We ran TASK on r2SCAN geometries on cubic BN (F-43m) doped with Si on 1.56% of the N sites (1.3×10²¹ cm⁻³) (periodic dopant array, charge state q = 0, cell fixed to the undoped r2SCAN lattice, local symmetry 3m, no SOC) (remark: not checked against measurements; another form is close in energy, and other methods may prefer it; other states lie between the host-like edges) and found that its calculated occupied–unoccupied gap of the doped cell on the sampled k-grid is 0.506 eV.

When In2O3 (Ia-3) doped with arsenic to 9.5×10²⁰ cm⁻³ (3.12% of the indium sites) (dopants: neutral and periodic, site neighbors: 6 O, lattice: undoped r2SCAN, site symmetry: 1, SOC: off) is calculated with HSE06 on r2SCAN geometries (remark: not checked against measurements; another form is close in energy, and other methods may prefer it), the calculated occupied–unoccupied gap of the doped cell on the sampled k-grid is 1.396 eV.

When Ru-doped 2H-MoSe2 (P63/mmc) with 4.17% of Mo sites substituted (6.7×10²⁰ cm⁻³) (bulk layered material, dopants in the neutral charge state, periodically repeated, pristine-host r2SCAN+rVV10 cell, C2v (mm2) point symmetry at the dopant site, without SOC) is calculated with LAK on r2SCAN+rVV10 geometries (remark: not checked against measurements; another form is close in energy, and other methods may prefer it; other states lie between the host-like edges), the calculated occupied–unoccupied gap of the doped cell on the sampled k-grid is 0.465 eV.

When Ia-3 In2O3 containing 1.9×10²¹ S atoms/cm³ in place of 4.17% of the O atoms (neutral dopants in a periodic supercell, undoped r2SCAN lattice parameters, without SOC) is calculated with HSE06 on r2SCAN geometries (remark: not checked against measurements; other states lie between the host-like edges), the calculated occupied–unoccupied gap of the doped cell on the sampled k-grid is 2.222 eV.